First-principles data

At the B2GP-PLYP-D3(BJ)//ωB97X-D3(BJ) level, the gas-phase EI fragmentation pathway MoOI₂ + e⁻ → MoOI + I⁺ + 2e⁻ (remark: not checked against measurements; includes a large, rough spin-orbit shift) shows a 0 K thermochemical threshold energy of 13.57 eV.

According to CCSD(T)//ωB97X-D3(BJ), electron-impact ion-pair formation from gas-phase CH₂SH giving HSCH⁺ and H⁻ (parent molecule: sulfanylmethyl radical) (remark: not checked against measurements) has a 0 K thermochemical threshold energy of 11.65 eV.

According to B2GP-PLYP-D3(BJ)//ωB97X-D3(BJ), the gas-phase dissociative electron attachment e⁻ + Pd(CO)3 → Pd(CO)2⁻ + CO (remark: not checked against measurements) has a 0 K thermochemical threshold energy of 0.31 eV.

At the CCSD(T)//ωB97X-D3(BJ) level, the gas-phase dissociative ionization e⁻ + Te(OH)(OiPr) → Te(OH)⁺ + OiPr + 2 e⁻ (remark: not checked against measurements) shows a 0 K thermochemical threshold energy of 11.14 eV.

According to ωB97M-V//ωB97X-D3(BJ), the gas-phase dissociative electron attachment e⁻ + ClNO → NCl⁻ + O (remark: not checked against measurements) has a 0 K thermochemical threshold energy of 4.59 eV.

At the r2SCAN-D4//ωB97X-D3(BJ) level, the gas-phase dissociative ionization e⁻ + 1-C4F8 → CF3CFCFCF2 + F⁺ + 2 e⁻ (parent molecule: octafluoro-1-butene) shows a 0 K thermochemical threshold energy of 21.82 eV.

According to B2GP-PLYP-D3(BJ)//ωB97X-D3(BJ), the electron-induced dipolar dissociation of gaseous WF(NH₂) into WF⁺ and NH₂⁻ (remark: not checked against measurements; a ground state's spin is unsure) has a 0 K thermochemical threshold energy of 11.90 eV.

At the PBE0-D3(BJ)//ωB97X-D3(BJ) level, the gas-phase dissociative electron attachment e⁻ + IrCp(CO)(PF3) → IrCp(CO) + PF3⁻ (remark: not checked against measurements; a ground state's spin is unsure) shows a 0 K thermochemical threshold energy of 3.24 eV.